First-principles data

Co substituting for W at the coincidence interface of tetragonal WSi2(110) with Ti-terminated TiN(111), one solute atom per 0.71 nm², matched at 4:9 surface cells, rotated by 0.2°, TiN strained by 1.2% and 0.4% by r2SCAN meta-GGA (remark: this method missed its lab check; an idealized interface, with no sites tried inside the TiN; the conductor would break within itself first) -> Rice-Wang ΔW_sep per solute, solute retained on the cleaved WSi2 surface (< 0 embrittling) -0.63 eV, change in interfacial work of separation ΔW_sep per area, solute on the WSi2 side after fracture -0.14 J m-2
interstitial F at the coincidence interface of Al3Sc(111) with Si-terminated 3C-SiC(111), 1 solute per 1.16 nm², 4:13 surface unit cell match, twist angle 13.9°, SiC strain 4.1% and 4.1% by RPBE (remark: the same calculation in r2SCAN missed its lab check; an idealized interface, with no sites tried inside the SiC; the conductor would break within itself first; includes a transfer of charge that parted faces wouldn't have) -> Rice-Wang ΔW_sep per solute, solute retained on the cleaved SiC surface (< 0 embrittling) -2.69 eV
Nb at the Σ11 (113)[1-10] symmetric tilt grain boundary in fcc Rh, one solute atom per 0.84 nm² by r2SCAN meta-GGA (remark: only its sign was checked against measurements) -> Rice-Wang change in work of separation per solute atom, solute left in its as-cleaved position (negative if embrittling) -0.01 eV, change in ideal work of separation per area, solute remaining where cleavage leaves it 0.00 J m-2
Sb at the Σ5 (210)[001] symmetric tilt grain boundary in bcc Mo, one solute atom per 0.89 nm² by RPBE (remark: only its sign in r2SCAN was checked against measurements) -> Rice-Wang change in work of separation per solute atom, solute left in its as-cleaved position (negative if embrittling) -1.82 eV
Pt at the Mo(110)/β-Si3N4(0001) coincidence interface, 1 solute per 1.05 nm², 15:2 surface unit cell match, twist angle 19.5°, Si3N4 strain 3.6% and 1.5% by r2SCAN meta-GGA (remark: this method missed its lab check; an idealized interface, with no sites tried inside the Si3N4; the fracture surfaces are metastable; the parted face has a broken bond, near which the guest sits; includes a transfer of charge that parted faces wouldn't have) -> Rice-Wang ΔW_sep per solute, solute retained on the cleaved Si3N4 surface (< 0 embrittling) 1.18 eV, change in interfacial work of separation ΔW_sep per area, solute on the Si3N4 side after fracture 0.18 J m-2
Ru Σ7 (0001) twist GB (hcp) with Ag, solute coverage of one atom per 1.33 nm² by r2SCAN meta-GGA (remark: only its sign was checked against measurements) -> Rice-Wang change in cleavage work per impurity atom (negative when embrittling), impurity at its minimum-energy site on either cleaved surface -1.16 eV, segregation-induced change in ideal work of fracture per unit area, solute at its most stable site on either fracture surface -0.14 J m-2
Mn segregant at the O-terminated Ir(111)/SiO2(0001) coincidence interface (SiO2 as α-quartz), 1 solute per 0.83 nm², 13:4 surface unit cell match, twist angle 13.9°, SiO2 strain -0.4% and -0.4% by r2SCAN meta-GGA (remark: this method missed its lab check; an idealized interface, with no sites tried inside the SiO2; the partner has distorted; the fracture surfaces are metastable; the bare oxygen-rich face may have a lower form) -> effect of solute on work of separation, per solute atom, Rice-Wang (positive = cohesion-enhancing, negative = embrittling), Ir-side fracture surface carrying the solute 1.40 eV, segregation-induced change in ideal work of fracture per unit area, solute ending up on the Ir fracture surface 0.27 J m-2
fcc Cu Σ7 (321)[-111] symmetrical tilt boundary containing Pd, solute coverage of one atom per 0.96 nm² by DFT (PBEsol) (remark: only its sign in r2SCAN was checked against measurements) -> Rice-Wang change in cleavage work per impurity atom (negative when embrittling), impurity at its minimum-energy site on either cleaved surface 0.19 eV
substitutional Zr on the Al sublattice at the (211) twin boundary in θ-CuAl2, solute coverage of one atom per 0.74 nm² by DFT (PBEsol) (remark: not checked against measurements) -> Rice-Wang change in cleavage work per impurity atom (negative when embrittling), impurity at its minimum-energy site on either cleaved surface 0.41 eV
Mo at the coincidence interface of Ir(111) with Al-terminated α-Al2O3(0001), one solute atom per 0.77 nm², matched at 3:1 surface cells, rotated by 30°, Al2O3 strained by -1.1% and -1.1% by DFT (PBEsol) (remark: the same calculation in r2SCAN missed its lab check; an idealized interface, with no sites tried inside the Al2O3; the cell's two interfaces act on each other across the thin layer) -> effect of solute on work of separation, per solute atom, Rice-Wang (positive = cohesion-enhancing, negative = embrittling), Ir-side fracture surface carrying the solute 0.06 eV
W-doped Σ9 (221)[1-10] symmetric tilt grain boundary of fcc Ir, solute coverage of one atom per 0.89 nm² by r2SCAN meta-GGA (remark: only its sign was checked against measurements) -> Rice-Wang change in cleavage work per impurity atom (negative when embrittling), impurity at its minimum-energy site on either cleaved surface -0.21 eV, segregation-induced change in ideal work of fracture per unit area, solute at its most stable site on either fracture surface -0.04 J m-2
Ru at the coincidence interface of Mo(110) with Ru(0001), 1 solute per 1.05 nm², 15:16 surface unit cell match, twist angle 24.7°, Ru strain 3% and 0.9% by r2SCAN meta-GGA (remark: this method missed its lab check; an idealized interface, with no sites tried inside the Ru) -> effect of solute on work of separation, per solute atom, Rice-Wang (positive = cohesion-enhancing, negative = embrittling), Ru-side fracture surface carrying the solute 1.04 eV, segregation-induced change in ideal work of fracture per unit area, solute ending up on the Ru fracture surface 0.16 J m-2
Al substituting for Mo at the coincidence interface of tetragonal MoSi2(110) with TiN(001), one solute atom per 1.06 nm², matched at 6:12 surface cells, rotated by 1.7°, TiN strained by 2.7% and -3.8% by RPBE (remark: the same calculation in r2SCAN missed its lab check; an idealized interface, with no sites tried inside the TiN; a lower, rearranged form isn't counted) -> Rice-Wang ΔW_sep per solute, solute retained on the cleaved TiN surface (< 0 embrittling) 1.28 eV
tungsten at the coincidence-lattice interface between Cu(111) and the C-terminated (-1-1-1) face of cubic 3C-SiC, 1 solute per 0.72 nm², 13:9 surface unit cell match, twist angle 13.9°, SiC strain -1.4% and -1.4% by r2SCAN meta-GGA (remark: this method missed its lab check; an idealized interface, with no sites tried inside the SiC) -> effect of solute on work of separation, per solute atom, Rice-Wang (positive = cohesion-enhancing, negative = embrittling), Cu-side fracture surface carrying the solute 0.70 eV, segregation-induced change in ideal work of fracture per unit area, solute ending up on the Cu fracture surface 0.16 J m-2
Mg replacing Ti at the (131) twin boundary in C54-phase TiSi2, 0.73 nm² of boundary area per solute atom, cell axes in order of increasing length a, b, c by DFT (PBEsol) (remark: not checked against measurements; may depend strongly on the coverage) -> Rice-Wang change in cleavage work per impurity atom (negative when embrittling), impurity at its minimum-energy site on either cleaved surface -1.83 eV
Ti substituting for W at the coincidence interface of tetragonal WSi2(110) with Ta-terminated WC-type TaN(0001), 1 solute per 0.71 nm², 4:9 surface unit cell match, twist angle 0.2°, TaN strain 3.1% and 2.3% by RPBE (remark: the same calculation in r2SCAN missed its lab check; an idealized interface, with no sites tried inside the TaN; the conductor would break within itself first) -> Rice-Wang ΔW_sep per solute, solute retained on the cleaved TaN surface (< 0 embrittling) 1.19 eV
Co substituting for Ni at the coincidence interface of NiAl(110) with Ta-terminated WC-type TaN(0001), 1 solute per 1.51 nm², 13:20 surface unit cell match, twist angle 16.1°, TaN strain 1.5% and -0.6% by RPBE (remark: the same calculation in r2SCAN missed its lab check; an idealized interface, with no sites tried inside the TaN; the conductor would break within itself first) -> Rice-Wang ΔW_sep per solute, solute retained on the cleaved NiAl surface (< 0 embrittling) 0.05 eV
Cl at the coincidence interface of Ru(0001) with O-terminated α-quartz SiO2(0001), one solute atom per 0.82 nm², matched at 13:4 surface cells, rotated by 13.9°, SiO2 strained by -0.9% and -0.9% by RPBE (remark: the same calculation in r2SCAN missed its lab check; an idealized interface, with no sites tried inside the SiO2; a lower, rearranged form isn't counted; may depend strongly on the coverage; the fracture surfaces are metastable; the bare oxygen-rich face may have a lower form) -> effect of solute on work of separation, per solute atom, Rice-Wang (positive = cohesion-enhancing, negative = embrittling), Ru-side fracture surface carrying the solute -2.87 eV
Zr at the Σ3 (112)[1-10] symmetric tilt grain boundary in fcc Al, one solute atom per 0.78 nm² by DFT (PBEsol) (remark: only its sign in r2SCAN was checked against measurements; may depend on the cell's size) -> Rice-Wang change in work of separation per solute atom, solute left in its as-cleaved position (negative if embrittling) 0.95 eV
Cu in place of Si at the Σ = 5 (310) symmetric tilt grain boundary (tilt axis [001]) in fluorite NiSi2, solute coverage of one atom per 0.92 nm² by RPBE (remark: not checked against measurements; may depend strongly on the coverage; the fracture surfaces are metastable; the cut leaves faces that lie above the crystal's plain ones) -> Rice-Wang change in work of separation per solute atom, solute left in its as-cleaved position (negative if embrittling) 0.61 eV
interstitial F at the coincidence interface of B20 CoSi(001) with two sheets of graphene, solute density one per 0.77 nm², 4:15 coincidence cell, 15° rotation, graphene strained by 0.8% and -3% by RPBE+D4 (remark: the same calculation in r2SCAN missed its lab check; an idealized interface, with no sites tried inside the graphene; the interface was relaxed in a higher electronic state; the host has moments that may be an artifact) -> strengthening/embrittling energy per solute atom in the Rice-Wang model (solute on the cleaved graphene face, embrittling when negative) 2.08 eV